Compound & Symmetry & System & Method & Remark & Result \\
\hline
SrLi2InGe & I4mm & - & BEEF-vdW & - & near-Fermi-level density of states (DOS, window half-width ≈ 0.2 eV) 0.487 states/eV per atom \\
AgPSe & Pnma, #62 & ε_biax = -0.8% in the (001) plane & PBEsol & - & near-Fermi-level density of states (DOS, window half-width ≈ 0.4 eV) 0.152 states/eV per atom; E(ε) − E(0) 0.644 meV/atom; average in-plane stress (tensile positive) -0.553 GPa \\
half-Heusler TiPdGe & - & - & HSE06 & - & computed electronic band gap 0.99 eV \\
In2Al2PAs3 & Cmmm & - & PBEsol & - & mean atomic volume 20.0 A^3/atom \\
Lu5CuSe6S2 & R3m & - & PET-MAD-S 1.6 (machine-learned potential) & - & lowest Γ-point phonon frequency excluding acoustic modes (imaginary reported as negative) 46.13 cm-1 \\
PuO & R-3m, #166 & uniaxial strain ε = +2.4% along [1-100] & PBEsol & doubtful & near-Fermi-level density of states (DOS, window half-width ≈ 0.4 eV) 1.725 states/eV per atom \\
CdMnS2 & Cm, #8 & ε_biax = +0.5% in the (100) plane & HSE06 & - & maximum local spin moment 4.412 μB \\
NiIr3Ga4 & Im-3m, #229 & - & PET-OMat-S (machine-learned potential) & - & Hill shear modulus 30.74 GPa; Hill Young's modulus EH 87.61 GPa; elastic stiffness c11 204.8 GPa; elastic stiffness c12 189.3 GPa; elastic stiffness c44 69.54 GPa; Hill-averaged Poisson ratio 0.425 \\